## Hg1 Mg2 S5 Zn2 [I-4m2]
PET-OMat-S+D3(BJ) (machine-learned potential) results
min. optical phonon freq. at Γ (imag. as negative): 34.26 cm-1

## Ag5 Pt2 Rh1 [P3m1]
MACE-MPA-0 (machine-learned potential) results
min. optical phonon freq. at Γ (imag. as negative): 21.50 cm-1

## As4 Rh3 V1 [Pm]
MACE-MPA-0 (machine-learned potential) results
min. optical phonon freq. at Γ (imag. as negative): 81.78 cm-1

## Al4 Co1 Ni2 Ti1 [P4/mmm]
PET-OMat-S (machine-learned potential) results
min. optical phonon freq. at Γ (imag. as negative): 95.52 cm-1

## Sn3 Te5 Zn2 [R-3m]
PET-OMat-S (machine-learned potential) results
min. optical phonon freq. at Γ (imag. as negative): -35.71 cm-1

## Cr3Fe [Cmcm]
PET-OMat-S (machine-learned potential) results
min. optical phonon freq. at Γ (imag. as negative): 140.6 cm-1

## Co2 Ga1 Ir2 Mg1 Ti2 [P-4m2]
PBEsol results
min. optical phonon freq. at Γ (imag. as negative): 104.2 cm-1

## Hg2 Mg1 Te4 Zn1 [I-4]
vdW-DF-C09 results
min. optical phonon freq. at Γ (imag. as negative): 28.88 cm-1

## Cd1 Hg5 S1 Se5 [P3m1]
PBEsol results
min. optical phonon freq. at Γ (imag. as negative): 16.63 cm-1

## Ag1 Mg6 Pt2 [P-3m1]
PBEsol results
min. optical phonon freq. at Γ (imag. as negative): 40.00 cm-1

## Cs2 F6 Sn1 [Fm-3m]
LDA results
min. optical phonon freq. at Γ (imag. as negative): 69.28 cm-1

## Cd1 O8 P2 Ti1 [C2/m]
MACE-MPA-0 (machine-learned potential) results
min. optical phonon freq. at Γ (imag. as negative): 20.18 cm-1

## O1 P1 U1 [P4/nmm]
PBEsol results
min. optical phonon freq. at Γ (imag. as negative): 93.02 cm-1

## CoPtNi4 [Pm]
EAM (force field) results
min. optical phonon freq. at Γ (imag. as negative): 88.40 cm-1

## sudovikovite (PtSe2), +0.75% biaxial strain in the (0001) plane
rev-vdW-DF2 results
min. optical phonon freq. at Γ (imag. as negative): 156.5 cm-1

## Cu3 Pd3 V2 [Fmmm]
PBEsol results
min. optical phonon freq. at Γ (imag. as negative): 83.55 cm-1

## Al1 Ga1 [R-3m], -0.5% biaxial strain in the (0001) plane
MACE-MPA-0 (machine-learned potential) results
min. optical phonon freq. at Γ (imag. as negative): 79.77 cm-1

## LaLuAl2O6 [P-3m1]
MACE-MPA-0 (machine-learned potential) results
min. optical phonon freq. at Γ (imag. as negative): 84.61 cm-1

## Co1 Fe9 Mn2 [P-6m2]
PET-OMat-S (machine-learned potential) results
min. optical phonon freq. at Γ (imag. as negative): 48.67 cm-1

## As1 Au2 Se1 [R-3m]
PET-MAD-S 1.6 (machine-learned potential) results
min. optical phonon freq. at Γ (imag. as negative): -78.74 cm-1

## Cu1 Hf2 Ir1 Ti2 [P4/mmm]
PET-MAD-S 1.6 (machine-learned potential) results
min. optical phonon freq. at Γ (imag. as negative): 77.46 cm-1

## ZnP2 [R3m]
optPBE-vdW results
min. optical phonon freq. at Γ (imag. as negative): 74.71 cm-1

## Co1 Ru6 Si7 [P4/mmm]
MACE-MPA-0 (machine-learned potential) results
min. optical phonon freq. at Γ (imag. as negative): 48.27 cm-1

## C4H10N2S4 [P2_1/c], at 8 GPa
r²SCAN+D3(BJ) results
min. optical phonon freq. at Γ (imag. as negative): 52.28 cm-1

## Ag1 Mg6 Ni2 [P-3m1]
PBEsol results
min. optical phonon freq. at Γ (imag. as negative): 48.94 cm-1

## Zr2AuIn3 [R-3m]
PET-OMat-S (machine-learned potential) results
min. optical phonon freq. at Γ (imag. as negative): -37.03 cm-1

## Y8GaSb3Te4 [R-3m]
MACE-MPA-0 (machine-learned potential) results
min. optical phonon freq. at Γ (imag. as negative): 52.03 cm-1

## Lu2Fe2O3Se2 [I4/mmm]
MACE-MPA-0 (machine-learned potential) results
min. optical phonon freq. at Γ (imag. as negative): 43.97 cm-1

## Mo4 Nb2 Ta3 [P-3m1]
PBEsol results
min. optical phonon freq. at Γ (imag. as negative): 105.4 cm-1

## Co5 In6 Ni1 [Cmmm]
PET-OMat-S (machine-learned potential) results
min. optical phonon freq. at Γ (imag. as negative): 69.17 cm-1

## C8H12N4 [P-1]
HSE06+D3(BJ) results
min. optical phonon freq. at Γ (imag. as negative): 62.00 cm-1

## Cu2 Ta1 [I4/mmm]
HSEsol results
min. optical phonon freq. at Γ (imag. as negative): 142.0 cm-1